First-principles data

When a twofold-coordinated N with a dangling bond (bonded to two Si) near Si₃N₄/GaN interfaces on polar GaN faces (5.2 Å into the amorphous Si3N4 from interface 1, the Ga face, (0001), of GaN against Si3N4, total charge 0, reaction: N• + H2 → N-H + H) is calculated with r2SCAN (remark: one path at one site in one model; not checked against measurements), the EIS relative to neutral DB + H₂(g) is 0.42 eV, the saddle-point energy relative to the neutral dangling bond and H₂ at infinite separation is 1.03 eV, the energy of the final state with respect to the neutral dangling bond plus free H₂ is 0.31 eV and the reaction energy ΔEr with non-interacting reactants and non-interacting products is 0.31 eV. We ran LC-ωPBE on a Si DB backed by three Si atoms near the Si(001)/SiO₂ interface, interface model 3 (0.8 Å into the Si from interface 2, total charge 0, reaction: Si• + H2 → Si-H + H) (remark: one path at one site in one model; the same calculation in HSE06 missed its lab check) and found that its EIS relative to neutral DB + H₂(g) is 0.30 eV, its saddle-point energy relative to the neutral dangling bond and H₂ at infinite separation is 1.28 eV and its reaction energy ΔEr with non-interacting reactants and non-interacting products is 1.03 eV. When a Si dangling bond (backed by three C) near the interface of SiO2 on 4H-SiC(11-20) (0.8 Å into the 4H-SiC from interface 2, total charge 0, reaction: Si• + H2 → Si-H + H) is calculated with RPBE (remark: one path at one site in one model; the H2 is bound to the site; the same calculation in HSE06 missed its lab check), the EIS relative to neutral DB + H₂(g) is 1.46 eV, the saddle-point energy relative to the neutral dangling bond and H₂ at infinite separation is 1.59 eV, the energy of the final state with respect to the neutral dangling bond plus free H₂ is 1.56 eV and the reaction energy ΔEr with non-interacting reactants and non-interacting products is 1.16 eV.